Al at the Σ5(001) twist GB in fcc Cu, on Cu sites, solute coverage 3.13 atoms/nm²; r2SCAN; shortest aluminum-copper distance 2.63 Å; Al solute Bader net charge 1.47 e; expansion normal to the boundary relative to the clean boundary 0.06 Å
Cu3Al (No. 59); rev-vdW-DF2; shortest aluminum-copper distance 2.587 Å; minimum Cu-Cu distance 2.581 Å